Q: What does r²SCAN+rVV10 give for a 5-atom Nb cluster on β-Si3N4(10-10) with 4.5 NH2 and 4.5 NH per nm² (lowest form found, unreacted with the surface) (remark: this method missed its lab check; may include a change of the surface itself; rests on an intact structure that is metastable against reacting with the surface)?
A: The energy to detach one atom as an isolated adatom is 3.76 eV.

Task: estimate the r²SCAN molecular dynamics result for the recoil ejection of Al from the surface of fluorinated (0001) surface of α-Al2O3, with 5.1 terminal and 5.1 bridging F per nm² (Al given 24.94 eV along the outward surface normal, 5 Al-O and 1 Al-F bonds to the rest of the surface, Δz = 3.24 Å below the highest atom, 1.37 nm² cell, 0 K, single run).
Answer: kinetic energy of the Al along the normal (at 33.89 fs) 8.64 eV, kinetic energy of the Al along the normal (at 39.78 fs) 7.28 eV, kinetic energy of the Al along the normal (at 47.28 fs) 6.71 eV, kinetic energy of the Al along the normal (at 55.07 fs) 6.18 eV, kinetic energy of the Al along the normal (at 61.79 fs) 5.79 eV and kinetic energy of the Al along the normal (at 70.11 fs) 5.42 eV

Task: estimate the DD-r²SCAN result for a pair made of an arsenic-for-silicon substitution and a scandium-for-silicon substitution in 4H-SiC (most stable geometry for each charge state) (remark: not checked against measurements).
Answer: relaxation volume (charge +1, Fermi level at the valence band top) 11.0 Å³, relaxation volume (charge +1, Fermi level at the conduction band bottom) 11.5 Å³, slope of the formation energy with tensile biaxial strain in the (001) plane (charge +1, Fermi level at the valence band top) -376 meV/%, slope of the formation energy with tensile strain under uniaxial stress along [100] (charge +1, Fermi level at the valence band top, minimum over orientations) -154 meV/% and slope of the formation energy with tensile strain under uniaxial stress along [100] (charge +1, Fermi level at the valence band top, maximum over orientations) -148 meV/%

Q: What does r²SCAN+rVV10//rev-vdW-DF2 give for the reaction AlH2(N(CH3)2)* → AlH2* + N(CH3)2* on Al/Cu-terminated η2-CuAl(001) (axes b < c < a) (remark: this method puts whole depositions too far uphill)?
A: The reaction energy (each species adsorbed separately) is 0.63 eV.